{"formula": "Fr2AsCl5", "sg": "I4mm", "xc": "r2SCAN", "cell parameter a [angstrom]": 7.859, "c-axis length [angstrom]": 9.566, "D_calc [g/cc]": 3.925, "average nearest-neighbor distance [angstrom]": 2.725}
{"formula": "MnAg2", "sg": "P4/nmm", "xc": "optB88-vdW", "remark": "not the ground state", "formation energy from the elements [eV/atom]": 0.20}